Calculated properties

Nb at the Σ3 (112)[1-10] symmetric tilt grain boundary in fcc Cu, most stable site, one solute atom per 0.63 nm² / DFT-r2SCAN / shortest Nb-Cu distance from the solute: 2.54 Å / Bader charge of the Nb solute: 1.17 e / Voronoi volume of the Nb solute: 13.7 Å³